DFT results

Task: estimate the HISS result for V_O with 2 added H near the a-SiO₂/a-InGaZnO₄ interface (2.2 Å into the amorphous InGaZnO4 from interface 1) (remark: one site in one model; one charge is only metastable; the passivant doesn't stay bonded at the defect; includes a wider rearrangement of the stack; an unsure charge correction; the same calculation in HSE06 missed its lab check).
Answer: transition level above valence band of amorphous InGaZnO4 (+4/+3) 4.87 eV

Q: What does HSE06 give for a near-interface Ga vacancy with 3 added H in an amorphous Al₂O₃/amorphous InGaZnO₄ stack (0.4 Å into the amorphous InGaZnO4 from interface 1) (remark: one site in one model; a metastable level; this method missed its lab check)?
A: The transition level above valence band of amorphous InGaZnO4 (+2/+1) is 1.49 eV and the transition level above valence band of amorphous InGaZnO4 (+1/0) is 0.54 eV.